DFT results

compound	case	theory	remark	Gibbs free energy barrier at 25 °C (largest rise from the reactants or any preceding minimum) [kJ mol⁻¹]
Si–H bond cleavage in the silicon cluster model SiH2(SiH3)-H by OH⁻ in aqueous solution	3 further explicit waters, etchant at 1 mol/L, an alternative to the lowest path found, associative path	ωB97M-V/SMD//B3LYP-D4	this method missed its lab check	78.4